Computed values

According to r2SCAN on r2SCAN+rVV10 geometries, a Hf atom (in C8H25HfN4; bonded to 4 N, and to 2 O of the surface) of reacted Hf(NMe2)4 (turned into C8H25HfN4 (with H from the slab, on Hf and O)) on surface-hydroxylated m-HfO2(001) (7.6 OH_br/nm²) (surface coverage 0.95 nm⁻²) (remark: other products may be lower) has an atoms-in-molecules (AIM) charge on Hf in the ground state of 2.50 e, a Bader atomic charge q(Hf) in the core-hole final state, hole charge counted of 2.52 e and a screening electrons gained by the adsorbate with the core hole (Bader count, which overstates charge transfer) of 0.25.